Computed values

compound & symmetry & theory & result \\
\hline
cubic Au1 Mn1 Zn2 & Fm$\bar{3}$m & DFT (r2SCAN) & unscreened free-electron (Drude) plasma energy 7.19 eV; lowest plasmon energy ħω_pl 12.72 eV; plasmonic figure of merit −ε′/ε″ at 633 nm 0.92; percentage of solar radiation absorbed by an opaque slab 35 %; light transmittance τ$_v$ of a 10 nm layer 46 %; average interband ε₂ between 800 and 2500 nm 11 \\
orthorhombic Cu1 In1 Mg1 & Pnma & DFT (r2SCAN) & unscreened free-electron (Drude) plasma energy 5.82 eV; lowest of the three principal unscreened plasma energies 5.38 eV; lowest plasmon energy ħω_pl 11.98 eV; plasmonic figure of merit −ε′/ε″ at 633 nm 1.3; percentage of solar radiation absorbed by an opaque slab 28 %; light transmittance τ$_v$ of a 10 nm layer 37 % \\
orthorhombic Ir2 Nb1 Si1 & Cmcm & DFT (r2SCAN) & unscreened free-electron (Drude) plasma energy 3.80 eV; lowest of the three principal unscreened plasma energies 2.99 eV; lowest plasmon energy ħω_pl 23.03 eV; percentage of solar radiation absorbed by an opaque slab 44 %; light transmittance τ$_v$ of a 10 nm layer 15 %; spectral width of the indefinite-permittivity range 0.01 eV \\
orthorhombic Rh8 Sb1 Te2 & Immm & DFT (r2SCAN) & unscreened free-electron (Drude) plasma energy 3.19 eV; lowest of the three principal unscreened plasma energies 2.89 eV; lowest plasmon energy ħω_pl 17.72 eV; plasmonic figure of merit −ε′/ε″ at 633 nm 0.23; percentage of solar radiation absorbed by an opaque slab 36 %; light transmittance τ$_v$ of a 10 nm layer 16 % \\
LaYMgZn & P4mm & DFT (r2SCAN) & unscreened free-electron (Drude) plasma energy 2.77 eV; lowest of the three principal unscreened plasma energies 2.55 eV; lowest plasmon energy ħω_pl 11.32 eV; plasmonic figure of merit −ε′/ε″ at 633 nm 0.34; percentage of solar radiation absorbed by an opaque slab 39 %; light transmittance τ$_v$ of a 10 nm layer 27 % \\
monoclinic Bi1 Te1 Zr3 & P2$_1$/m & r2SCAN+rVV10 & unscreened free-electron (Drude) plasma energy 2.57 eV; lowest of the three principal unscreened plasma energies 2.39 eV; lowest plasmon energy ħω_pl 17.17 eV; percentage of solar radiation absorbed by an opaque slab 49 %; light transmittance τ$_v$ of a 10 nm layer 30 %; spectral width of the indefinite-permittivity range 0.00 eV \\
monoclinic Bi1 Sb2 Te3 Y6 & C2/m & r2SCAN+rVV10 & unscreened free-electron (Drude) plasma energy 4.14 eV; lowest of the three principal unscreened plasma energies 3.82 eV; lowest plasmon energy ħω_pl 1.32 eV; optical transparency window width ΔE above the plasmon 0.00 eV; percentage of solar radiation absorbed by an opaque slab 58 %; light transmittance τ$_v$ of a 10 nm layer 51 % \\
rhombohedral Au2 Ga2 Y1 Zn2 & R$\bar{3}$m & DFT (r2SCAN) & unscreened free-electron (Drude) plasma energy 5.61 eV; lowest of the three principal unscreened plasma energies 4.63 eV; lowest plasmon energy ħω_pl 12.96 eV; plasmonic figure of merit −ε′/ε″ at 633 nm 0.32; percentage of solar radiation absorbed by an opaque slab 37 %; light transmittance τ$_v$ of a 10 nm layer 32 % \\
tetragonal Cu1 Mo1 Pd6 & P4/mmm & DFT (r2SCAN) & unscreened free-electron (Drude) plasma energy 3.40 eV; lowest of the three principal unscreened plasma energies 3.03 eV; lowest plasmon energy ħω_pl 8.62 eV; plasmonic figure of merit −ε′/ε″ at 633 nm 0.41; percentage of solar radiation absorbed by an opaque slab 30 %; light transmittance τ$_v$ of a 10 nm layer 11 % \\
orthorhombic B11 Ta8 & Imm2 & DFT (r2SCAN) & unscreened free-electron (Drude) plasma energy 4.17 eV; lowest of the three principal unscreened plasma energies 3.84 eV; percentage of solar radiation absorbed by an opaque slab 43 %; light transmittance τ$_v$ of a 10 nm layer 21 %; average interband ε₂ between 800 and 2500 nm 37 \\
Ti4Nb4Mo3 & C2/m & DFT (r2SCAN) & unscreened free-electron (Drude) plasma energy 3.97 eV; lowest of the three principal unscreened plasma energies 3.20 eV; lowest plasmon energy ħω_pl 10.53 eV; plasmonic figure of merit −ε′/ε″ at 633 nm 0.20; percentage of solar radiation absorbed by an opaque slab 34 %; light transmittance τ$_v$ of a 10 nm layer 21 % \\
BaCoGa & P4/nmm & r2SCAN+rVV10 & unscreened free-electron (Drude) plasma energy 2.02 eV; lowest of the three principal unscreened plasma energies 1.54 eV; lowest plasmon energy ħω_pl 10.12 eV; plasmonic figure of merit −ε′/ε″ at 633 nm 0.02; percentage of solar radiation absorbed by an opaque slab 53 %; light transmittance τ$_v$ of a 10 nm layer 39 % \\